First-principles data

r²SCAN+D3(BJ) predicts that the (001) surface of V4AgS8 [I-4m2] (14.4 Å film) has a work function of 5.73 eV.

HSE06 gives a (001) thin film of TaPt2 (roughly 10 angstroms thick) a work function of 5.02 eV.

PBEsol gives a (100) thin film of RbO2 (~10 Å thick, outermost Rb replaced by Cs) a work function of 3.54 eV.

MGGAC gives a (001) thin film of WPd4 (roughly 8 angstroms thick) a work function of 4.90 eV.

LDA predicts that a (111) thin film of YbIn3 (roughly 8 angstroms thick) has a work function of 3.88 eV.

HSE06 predicts that Pd6Au5Ag(001) surface [P2/m] (6.9 Å thick film) has a work function of 5.29 eV.

PBEsol predicts that MoAl4(110) surface [I4/m] (9.3 Å thick film) has a work function of 4.09 eV.

HSE06 predicts that the (110) surface of Mn2Fe3Co2 [C2/m] (11.4 Å film) has a work function of 3.81 eV.

HSE06 predicts that Y4IrAg3(110) surface [P4/mmm] (9.9 Å thick film) has a work function of 3.28 eV.

r2SCAN gives Zr6ZnSb2(10-10) surface [P-62m] (13.2 Å thick film) a work function of 3.66 eV.

HSE06 predicts that Sc3Ru2IrAl3(10-10) surface [P-62m] (5.9 Å thick film) has a work function of 3.75 eV.

PBEsol gives ZrTaW2C4(100) surface [P21/m] (11.9 Å thick film) a work function of 4.84 eV.